{"compound": "ordered Mg0.5Cd0.5S0.25Se0.75", "space_group": "No. 156", "system": "+2% biaxial strain in the (11-20) plane", "method": "r2SCAN", "lattice constant a [Å]": 4.280, "lattice constant c [Å]": 14.00, "density [g/cm³]": 4.140, "mean distance to the nearest neighbour [Å]": 2.573, "shortest distance from Cd to its first shell of neighbours [Å]": 2.581, "longest distance from Cd to its first shell of neighbours [Å]": 2.682}
{"compound": "K2NiF4-type MnSr2O4", "expt.": "a = 3.79, c = 12.43 Å (K2MgF4 type)", "method": "r2SCAN", "remark": "not the ground state", "lattice constant a [Å]": 3.795, "lattice constant c [Å]": 12.46, "density [g/cm³]": 5.446, "mean distance to the nearest neighbour [Å]": 2.080, "shortest distance from Sr to its first shell of neighbours [Å]": 2.506, "longest distance from Sr to its first shell of neighbours [Å]": 2.687}
{"compound": "phosphorus trichloride", "space_group": "No. 173", "method": "HSE06+D3", "lattice constant a [Å]": 6.694, "lattice constant c [Å]": 6.811, "density [g/cm³]": 1.725, "mean distance to the nearest neighbour [Å]": 2.042, "shortest distance from Cl to its first shell of neighbours [Å]": 2.042, "longest distance from Cl to its first shell of neighbours [Å]": 2.042}
{"compound": "Cd2Hg2ZnS5", "space_group": "R3m", "system": "+1.5% biaxial strain in the (0001) plane", "method": "HSE06", "lattice constant a [Å]": 4.164, "lattice constant c [Å]": 49.92, "density [g/cm³]": 5.659, "mean distance to the nearest neighbour [Å]": 2.504, "shortest distance from S to its first shell of neighbours [Å]": 2.344, "longest distance from S to its first shell of neighbours [Å]": 2.560}
{"compound": "Mo2WRuCN", "space_group": "C2", "method": "r2SCAN", "lattice constant a [Å]": 5.913, "lattice constant b [Å]": 8.221, "lattice constant c [Å]": 4.179, "density [g/cm³]": 11.61, "mean distance to the nearest neighbour [Å]": 2.096, "mean distance from Mo to its 3 nearest neighbours [Å]": 2.100}
{"compound": "Tl2Li3Br5", "space_group": "No. 12", "method": "r2SCAN", "lattice constant a [Å]": 14.63, "lattice constant b [Å]": 4.218, "lattice constant c [Å]": 10.16, "density [g/cm³]": 4.948, "mean distance to the nearest neighbour [Å]": 2.705, "β of the conventional cell [°]": 117.4}
{"compound": "TlInCd2F4Cl2", "space_group": "I4mm", "system": "at 1 GPa", "method": "r2SCAN", "lattice constant a [Å]": 6.237, "lattice constant c [Å]": 10.62, "density [g/cm³]": 5.554, "mean distance to the nearest neighbour [Å]": 2.397}
{"compound": "ordered In0.2Al0.8N", "space_group": "No. 166", "system": "-0.8% biaxial strain in the (0001) plane", "method": "r2SCAN", "lattice constant a [Å]": 2.918, "lattice constant c [Å]": 36.48, "density [g/cm³]": 5.422, "mean distance to the nearest neighbour [Å]": 2.054, "shortest distance from In to its first shell of neighbours [Å]": 2.246, "longest distance from In to its first shell of neighbours [Å]": 2.246}